Calculated properties

We ran DD-RSH-CAM on As-site Br in luzonite Ga0.75Al0.25As [P-43m] (ordered phase of the alloy) and found that its nearest-neighbour Br–Al distance, charge state +2 is 2.57 angstrom, its Br off-site displacement, q = +2 is 0.04 angstrom, its nearest-neighbour Br–Al distance, charge state 0 is 2.50 angstrom and its Br off-site displacement, q = 0 is 0.06 angstrom.